We ran dielectric-dependent range-separated hybrid r2SCAN on free-standing pentagonal PdSe2 ML with Nb on one Pd site (remark: the same atoms are lower as another defect; such values missed their lab check) and found that its transition level above valence band (0/-1) is 2.40 eV, its transition level below conduction band (0/-1) is 0.41 eV, its transition level relative to the vacuum level (0/-1) is -3.90 eV, its transition level above valence band (-1/-2) is 2.97 eV, its transition level below conduction band (-1/-2) is -0.17 eV and its transition level relative to the vacuum level (-1/-2) is -3.33 eV.

When solution-phase oxidation of the Ge-Ge linkage of GeH2(OH)-GeH3 (a molecular cluster representing germanium) by H2O2 together with F⁻ in water (+3 explicit H2O, [etchant] = 1 mol/L, preassociated, alternative to the lowest path, stepwise oxidation) is calculated with r2SCAN-D4/SMD//B3LYP-D4 (remark: this method missed its lab check; rough, as a constrained structure stands in for a saddle; ωB97M-V's barriers for Ge and SiGe are far above those from measured etch rates), the Gibbs energy barrier at 25 °C (largest rise from the reactants or any minimum reached first) is 88.8 kJ/mol.

When the aqueous cleavage of the Si-N bond of Si(OH)F2-NHSiH3 (a cluster model of silicon nitride) by H2F3⁻ (3 further explicit waters, etchant at 1 mol/L, associative path) is calculated with LC-ωPBE-D3(BJ)/SMD//B3LYP-D4 (remark: this method missed its lab check; the change with temperature is unreliable; ωB97M-V's Si-N barriers are far below those from measured etch rates), the log10 of the Eyring rate per bond in s⁻¹ (80 °C, 1 mol/L of etchant) is 6.1.

We ran r2SCAN with HSE06 band edges on a Cd atom occupying a Hf lattice site (Cd_Hf) in HfZrO4 (P-1) (atomically ordered alloy, each species in equilibrium with its pure elemental phase) (remark: not checked against measurements) and found that its formation energy with Fermi level in mid gap is 8.27 eV and its most stable charge with Fermi level in mid gap is -2 e.

We ran r2SCAN+rVV10 on Ca and Sn co-doped wurtzite GaN (4.17% and 4.17% of cation sites, respectively) (σ = 0, single SQS configuration, Ga44Ca2Sn2N48) and found that its effective coordination number of N is 3.9 and its mean bond length of N is 1.956 Å.

We ran transition-state theory with Eckart tunneling on ωB97M-V//ωB97X-D3(BJ) on the gas-phase ligand exchange NbH3Cp2 + AlCl3 → NbH3CpCl + AlCpCl2 (remark: not checked against measurements; the pair may be trapped as a complex) and found that its log10 of the reaction probability per collision (100 °C, high-pressure limit) is -16.6, its log10 of the reaction probability per collision (200 °C, high-pressure limit) is -14.0, its log10 of the reaction probability per collision (300 °C, high-pressure limit) is -12.5 and its log10 of the reaction probability per collision (400 °C, high-pressure limit) is -11.5.

When O-vacancy defect near the interface of an amorphous Al2O3 film on amorphous SiO2 (depth in a-Al2O3 = 5.2 Å, relative to interface 1) is calculated with HSE (remark: one site in one model; a metastable level; the glass itself may hold the carrier; a nearby site is lower; a lower state of another sort isn't counted; includes a wider rearrangement of the stack; a lower structure may be missing; this method missed its lab check), the transition level above valence band of amorphous Al2O3 (+2/+1) is 4.70 eV.

We ran HSE on Pt on Al's site in AlSb (F-43m) and found that its zero phonon line (electron capture at charge 0) is 1.09 eV, its relaxation energy (electron capture at charge 0) is 0.19 eV, its mean phonon energy (electron capture at charge 0) is 25 meV, its lower bound on the Huang Rhys factor (electron capture at charge 0) is 7.9, its classical barrier to nonradiative capture (electron capture at charge 0) is 1.04 eV and its emission peak if radiative (electron capture at charge 0) is 0.90 eV.

We ran rev-vdW-DF2 on cyclo[CH(SiH)CHCHCHCH]* dissociating to (Cp)* + SiH* on the silicon/titanium-terminated C54-TiSi2(131) surface (axes a < b < c) and found that its Si-C distance in the transition state (breaking bond) is 2.00 Å, its magnitude of the transition state's imaginary frequency (rigid slab) is 9 cm-1, its net Bader charge on the adsorbate in the transition state is -0.62 e and its zero-point correction to the forward barrier is -0.01 eV.

We ran GGA-PBEsol on diffusion of the interstitial H along the (101)[010] symmetric tilt grain boundary in θ-CuAl2 (remark: not checked against measurements; a lower structure of the clean boundary exists) and found that its migration barrier (along [010]) is 0.56 eV, its migration barrier (along [-101]) is 0.56 eV, its migration barrier in the easiest direction minus the bulk's is 0.56 eV and its migration barrier in the easiest direction minus the bulk's, plus the segregation energy is 0.48 eV.

We ran r2SCAN on HSE06 geometries on a F atom occupying an O lattice site (F_O) in ZrSiO4 (I41/amd) (charge 0, spin 1/2, about Cs symmetry, nucleus: O with 1 Si at 1.63 Å and 2 Zr at 2.20 to 2.26 Å, 2.26 Å from the atom with the most spin) (remark: this charge is never the stable one; the sign means little, as η is near 1) and found that its quadrupole coupling eQVzz/h of ¹⁷O is 2.74 MHz.

When a freestanding Hf0.5Zr0.5O2 membrane with (010) faces and 6 cation layers, derived from the polar oIII polymorph (Pca2_1) (polar axis c, Hf and Zr in alternate planes, 2×1 cell, bare, doped with 1 Sr for Hf and 1 O vacancy per 53 Å² cell, dopants in the outermost cation layer) is calculated with r2SCAN on r2SCAN+rVV10 geometries (remark: not checked against measurements), the solution energy (taking up rock-salt SrO and giving off monoclinic HfO2) is -1.219 eV per Sr and the change on doping in the vacuum-level step (face near the dopants minus far face) is -1.52 eV.